Calculated properties

* α-cristobalite SiO₂(101) surface with 4.9 single silanol groups/nm², reaction O-H* + GaCl3 → O-GaCl2* + HCl (first ligand exchange), 1.63 nm² surface cell: HSE06-D3(BJ)//r2SCAN+rVV10 (remark: r2SCAN+rVV10 missed its lab check on barriers) energy barrier relative to the adsorbed reactants 0.86 eV, barrier height measured from the separated reactants -0.47 eV, reverse barrier from the adsorbed products 0.45 eV